Simulation summary

With HSE06 with spin–orbit coupling, we obtain for the In0.25Ga0.75As0.25Sb0.75/Ga0.9375Al0.0625Sb heterojunction (substrate: GaSb(001)) a conduction band offset E_c(Ga0.9375Al0.0625Sb) − E_c(In0.25Ga0.75As0.25Sb0.75) of 0.350 eV, a valence band offset E_v(In0.25Ga0.75As0.25Sb0.75) − E_v(Ga0.9375Al0.0625Sb) of -0.0328 eV, a calculated band gap of In0.25Ga0.75As0.25Sb0.75 of 0.323 eV and a calculated band gap of Ga0.9375Al0.0625Sb of 0.640 eV.
Calculations on the GaAs/GaSb0.3125As0.6875 heterojunction (substrate: GaAs(001)) with HSE06 with spin–orbit coupling yield a conduction band offset E_c(GaSb0.3125As0.6875) − E_c(GaAs) of 0.0780 eV, a valence band offset E_v(GaAs) − E_v(GaSb0.3125As0.6875) of -0.474 eV, a calculated band gap of GaAs of 1.30 eV and a calculated band gap of GaSb0.3125As0.6875 of 0.909 eV.
In the lab, the interface of Si with Si0.5Ge0.5 shows a conduction band offset of 185 meV (Si0.5Ge0.5's edge is the higher, film, 298 K, strain-symmetrized superlattice, I-V transport) and a valence band offset of 360 meV, or 0.36 eV (Si0.5Ge0.5's edge is the higher, film, strained, on unstrained Si (y = 0), error 60 meV, in situ x-ray photoemission). Calculations on the Si/Ge0.5Si0.5 heterojunction (substrate: Ge0.5Si0.5(001)) with HSE06 with spin–orbit coupling yield a conduction band offset E_c(Ge0.5Si0.5) − E_c(Si) of 0.440 eV, a valence band offset E_v(Si) − E_v(Ge0.5Si0.5) of -0.268 eV, a calculated band gap of Si of 0.793 eV and a calculated band gap of Ge0.5Si0.5 of 0.965 eV.
Calculations on the GaAs/GaP0.625As0.375 heterojunction (substrate: In0.4375Ga0.5625P(001)) with HSE06 with spin–orbit coupling yield a conduction band offset E_c(GaP0.625As0.375) − E_c(GaAs) of 0.215 eV, a valence band offset E_v(GaAs) − E_v(GaP0.625As0.375) of 0.200 eV, a calculated band gap of GaAs of 1.32 eV and a calculated band gap of GaP0.625As0.375 of 1.74 eV.
Calculations on the Al0.9375In0.0625P/Ga0.625In0.375P heterojunction (substrate: Ga0.625In0.375P(001)) with HSE06 with spin–orbit coupling yield a conduction band offset E_c(Ga0.625In0.375P) − E_c(Al0.9375In0.0625P) of 0.487 eV, a valence band offset E_v(Al0.9375In0.0625P) − E_v(Ga0.625In0.375P) of -0.442 eV, a calculated band gap of Al0.9375In0.0625P of 2.01 eV and a calculated band gap of Ga0.625In0.375P of 2.06 eV.
With HSE06 with spin–orbit coupling, we obtain for Al0.625Ga0.375As0.4375P0.5625/GaP0.6875Sb0.3125 on AlAs(001) a conduction band offset E_c(GaP0.6875Sb0.3125) − E_c(Al0.625Ga0.375As0.4375P0.5625) of 0.272 eV, a valence band offset E_v(Al0.625Ga0.375As0.4375P0.5625) − E_v(GaP0.6875Sb0.3125) of -0.687 eV, a calculated band gap of Al0.625Ga0.375As0.4375P0.5625 of 1.84 eV and a calculated band gap of GaP0.6875Sb0.3125 of 1.43 eV.
Calculations on the Ge0.84375Si0.15625/Ge heterojunction (substrate: Ge0.84375Si0.15625(001)) with HSE06 with spin–orbit coupling yield a conduction band offset E_c(Ge) − E_c(Ge0.84375Si0.15625) of -0.0326 eV, a valence band offset E_v(Ge0.84375Si0.15625) − E_v(Ge) of -0.161 eV, a calculated band gap of Ge0.84375Si0.15625 of 0.903 eV and a calculated band gap of Ge of 0.710 eV.
With HSE06 with spin–orbit coupling, we obtain for AlAs/Al0.25Ga0.75As0.875P0.125 on GaAs(001) a conduction band offset E_c(Al0.25Ga0.75As0.875P0.125) − E_c(AlAs) of 0.143 eV, a valence band offset E_v(AlAs) − E_v(Al0.25Ga0.75As0.875P0.125) of -0.398 eV, a calculated band gap of AlAs of 1.97 eV and a calculated band gap of Al0.25Ga0.75As0.875P0.125 of 1.72 eV.
With a dielectric-dependent hybrid with spin–orbit coupling, we obtain for the β-Ga0.75Al1.25O3/β-Ga1.75Al0.25O3 heterojunction (substrate: β-Ga0.75Al1.25O3(−201)) a conduction band offset E_c(β-Ga1.75Al0.25O3) − E_c(β-Ga0.75Al1.25O3) of -0.915 eV, a calculated band gap of β-Ga0.75Al1.25O3 of 6.70 eV and a calculated band gap of β-Ga1.75Al0.25O3 of 5.50 eV.
Calculations on the GaAs/Al0.875Ga0.125P0.6875Sb0.3125 heterojunction (substrate: GaAs(001)) with HSE06 with spin–orbit coupling yield a conduction band offset E_c(Al0.875Ga0.125P0.6875Sb0.3125) − E_c(GaAs) of 0.0317 eV, a valence band offset E_v(GaAs) − E_v(Al0.875Ga0.125P0.6875Sb0.3125) of 0.124 eV, a calculated band gap of GaAs of 1.30 eV and a calculated band gap of Al0.875Ga0.125P0.6875Sb0.3125 of 1.46 eV.
Calculations on the In0.5Al0.1875Ga0.3125P/Al0.8125Ga0.1875P0.75Sb0.25 heterojunction (substrate: GaAs(001)) with HSE06 with spin–orbit coupling yield a conduction band offset E_c(Al0.8125Ga0.1875P0.75Sb0.25) − E_c(In0.5Al0.1875Ga0.3125P) of -0.297 eV, a valence band offset E_v(In0.5Al0.1875Ga0.3125P) − E_v(Al0.8125Ga0.1875P0.75Sb0.25) of -0.336 eV, a calculated band gap of In0.5Al0.1875Ga0.3125P of 2.16 eV and a calculated band gap of Al0.8125Ga0.1875P0.75Sb0.25 of 1.53 eV.
With HSE06 with spin–orbit coupling, we obtain for the InAs/Al0.875In0.125Sb heterojunction (substrate: InAs(001)) a conduction band offset E_c(Al0.875In0.125Sb) − E_c(InAs) of 1.36 eV, a valence band offset E_v(InAs) − E_v(Al0.875In0.125Sb) of -0.340 eV, a calculated band gap of InAs of 0.300 eV and a calculated band gap of Al0.875In0.125Sb of 1.32 eV.